Q: What does r2SCAN meta-GGA give for the (Mg_Ti–H_i) defect complex in tetragonal SrTiO3 (charge -1, Cs symmetry, local vibrational mode: the 2nd highest of 3, a bend or wag of H across its bond to O) (remark: the perfect host has unstable modes in r2SCAN)?
A: The KE(defect H)/KE(mode) is 0.88, the KE(defect Mg)/KE(mode) is 0.03, the modal KE fraction (O neighbour, 2.07 Å from defect Mg) is 0.03 and the angle of the mode eigenvector to the crystallographic c axis at the defect's hydrogen atom is 22 °.

Q: What does r2SCAN meta-GGA give for B on Si's site next to O on N's site in Si2N2O (space group Cmc21) (charge 0, C1 symmetry, local vibrational mode: the 2nd highest of 2, in a phonon gap) (remark: may lie within the host's longitudinal optical band)?
A: The normalised kinetic energy distribution (KED) weight of the Si atom contributing more to the mode out of 2 nearby is 0.23, the modal KE fraction (O neighbour, 1.38 Å from defect B) is 0.20, the modal KE fraction (N neighbour, 1.48 Å from defect B) is 0.11, the KE(defect B)/KE(mode) is 0.11, the mode kinetic energy fraction on the smaller contributor of 2 nearby Si atoms is 0.09 and the modal KE fraction (N neighbour, 1.50 Å from defect B) is 0.08.

Q: What does r2SCAN meta-GGA give for the (F_O–Si_Hf) defect complex in tetragonal HfSiO4 (space group I4_1/amd, No. 141) (charge 0, C1 symmetry, local vibrational mode: the only one, mainly a stretch of Si-F, in a phonon gap)?
A: The KE(defect F)/KE(mode) is 0.53, the mode KE fraction on one Si (1.62 Å from defect F) is 0.37 and the angle of the mode eigenvector to the crystallographic c axis at the defect's fluorine atom is 57 °.

Q: What does r2SCAN meta-GGA give for N on Ga's site in wurtzite GaN (space group P63mc) (charge +3, Cs symmetry, local vibrational mode: the 4th highest of 6, mostly of atoms other than the defect's N, in a phonon gap)?
A: The fraction of the mode's kinetic energy on one N atom 1.31 Å from the defect N atom is 0.35, the fractional contribution to the mode kinetic energy from the greater contributor of 2 nitrogen atoms 1.40 Å from the defect's nitrogen is 0.29 and the fraction of the mode's kinetic energy on an N atom 1.40 Å from the defect N (smaller fraction of 2 such atoms) is 0.29.

Q: What does r2SCAN meta-GGA give for vanadium (V, which isn't a vacancy) on Si's site next to interstitial C in 4H-SiC (space group P63mc) (4H polytype, charge +1, C3v symmetry, local vibrational mode: the only one, mainly a stretch of C-C) (remark: the ground state's spin is unsure)?
A: The KE(defect C)/KE(mode) is 0.60, the modal kinetic energy fraction (one C at 1.32 Å from the defect C) is 0.39 and the angle of the mode eigenvector to the crystallographic c axis at the defect's carbon atom is 0 °.

Q: What does r2SCAN meta-GGA give for C_Al in w-AlN (charge +2, Cs symmetry, local vibrational mode: the 2nd highest of 3)?
A: The KE(defect C)/KE(mode) is 0.70, the KE(N)/KE(mode) for N at 1.42 Å from defect C (maximum over 3 such atoms) is 0.12, the mode kinetic energy fraction on N at 1.42 Å from the defect C atom (2nd highest value among 3 such neighbors) is 0.08, the fraction of the mode's kinetic energy on an N atom 1.42 Å from the defect's C (3rd largest fraction among 3 such atoms) is 0.04 and the angle of the mode eigenvector to the crystallographic c axis at the defect's carbon atom is 78 °.

Q: What does r2SCAN meta-GGA give for the (Ta_Hf–H_i) defect complex in orthorhombic HfO2 (space group Pca2_1, No. 29) (charge -3, C1 symmetry, local vibrational mode: the highest of 3)?
A: The KE(defect H)/KE(mode) is 0.99.

Q: What does r2SCAN meta-GGA give for Cl on Te's site next to P on Te's site in ZnTe (space group F-43m) (charge 0, Cs symmetry, local vibrational mode: the 8th highest of 9, mostly of atoms other than the defect's P and Cl, in a phonon gap)?
A: The modal KE fraction (nearby Te, 2nd highest value of 3) is 0.04, the mode KE fraction on one Zn (2.61 Å from defect Cl) is 0.03 and the fraction of the mode's kinetic energy on a nearby Te atom (3rd largest contribution among 3 such atoms) is 0.03.

Task: estimate the r2SCAN meta-GGA result for the (N_O–S_O) defect complex in wurtzite ZnO (space group P6_3mc, No. 186) (charge -1, C1 symmetry, local vibrational mode: the 2nd highest of 4).
Answer: KE(defect N)/KE(mode) 0.82, mode KE fraction on one Zn (1.90 Å from defect N) 0.05 and angle of the mode eigenvector to the crystallographic c axis at the defect's nitrogen atom 76 °

Q: What does r2SCAN meta-GGA give for the (Si_Al–H_i) defect complex in rhombohedral perovskite LaAlO3 (charge 0, C1 symmetry, local vibrational mode: the highest of 3) (remark: may depend on the cell's size and k-points)?
A: The KE(defect H)/KE(mode) is 0.99 and the angle of the mode eigenvector to the crystallographic c axis at the defect's hydrogen atom is 56 °.

Task: estimate the r2SCAN meta-GGA result for Si on La's site next to interstitial H in hexagonal La2O3 (space group P-3m1) (charge +2, C1 but nearly Cs symmetry, local vibrational mode: the 3rd highest of 7) (remark: may depend on the cell's size and k-points).
Answer: KE(defect Si)/KE(mode) 0.45, fraction of the mode's kinetic energy on an O atom 1.65 Å from the defect's Si (larger fraction of 2 such atoms) 0.28, fraction of the mode's kinetic energy on an O atom 1.65 Å from the defect's Si (smaller fraction of 2 such atoms) 0.18, KE(defect H)/KE(mode) 0.05 and angle of the mode eigenvector to the crystallographic c axis at the defect's silicon atom 89 °

Task: estimate the r2SCAN meta-GGA result for the (Ga_In–N_O) defect complex in c-In2O3 (charge +2, C1 symmetry, local vibrational mode: the highest of 2, mainly a stretch of O-N).
Answer: KE(defect N)/KE(mode) 0.51, modal KE fraction (O neighbour, 1.37 Å from defect N) 0.48 and angle between ⟨111⟩ and the displacement of the defect N atom 13 °

Q: What does r2SCAN meta-GGA give for P on Ge's site next to interstitial O in zinc-blende SiGe (space group F-43m) (an ordered alloy, charge +1, Cs symmetry, local vibrational mode: the 4th highest of 7)?
A: The KE(defect P)/KE(mode) is 0.23, the mode KE fraction on one Si (1.60 Å from defect O) is 0.15, the mode KE fraction on one nearby Si is 0.11, the mode KE fraction on one Si (2.29 Å from defect P) is 0.10, the fraction of the mode's kinetic energy on a Si atom 2.37 Å from the defect's P atom (larger fraction of 2 such atoms) is 0.05 and the lesser of the fractional contributions to the mode kinetic energy from the 2 Si neighbours 2.37 Å away from the P of the defect is 0.05.

Task: estimate the r2SCAN meta-GGA result for the (v_O–H_i) defect complex in wurtzite BeO (space group P6_3mc, No. 186) (charge -1, Cs symmetry, local vibrational mode: the highest of 3).
Answer: KE(defect H)/KE(mode) 0.97 and angle of the mode eigenvector to the crystallographic c axis at the defect's hydrogen atom 90 °

Q: What does r2SCAN meta-GGA give for the (P_In–P_In) defect complex in zinc-blende InP (charge 0, C1 symmetry, local vibrational mode: the 5th highest of 15 found about its light atoms) (remark: further local modes may be missing; may lie within the host's longitudinal optical band)?
A: The kinetic-energy share of the mode on the defect's P lying farther from its nearest P neighbour is 0.23, the modal kinetic energy fraction (one P at 2.29 Å from the defect P) is 0.22, the modal kinetic energy fraction (one P at 2.28 Å from the defect P) is 0.18, the modal kinetic energy fraction (one P at 2.27 Å from the defect P) is 0.18 and the angle of the eigenvector from a ⟨111⟩ direction on the defect's P with the longer distance to its nearest P is 17 °.

Q: What does r2SCAN meta-GGA give for B on Ge's site next to Sb on Ge's site in diamond-cubic Ge (space group Fd-3m) (at the measured lattice, charge 0, C3v symmetry, local vibrational mode: the highest of 2, 2-fold degenerate)?
A: The KE(defect B)/KE(mode) is 0.93, the fraction of the mode's kinetic energy on a Ge atom 2.15 Å from the defect's B atom (largest fraction among 3 such atoms) is 0.02, the kinetic energy fraction of the mode localized on the 2nd largest contributor of the 3 Ge neighbors at 2.15 Å from the defect B is 0.02 and the 3rd highest kinetic energy distribution (KED) fraction among the 3 germanium atoms 2.15 Å from the defect's boron is 0.02.